{"compound": "orthorhombic Ca2Mg3InZn4", "space_group": "C222", "method": "r²SCAN", "remark": "doubtful", "ΔE_mix vs. I4/mmm CaMg2Zn2 and I4/mmm CaIn2Zn2 [meV atom⁻¹]": -17.31}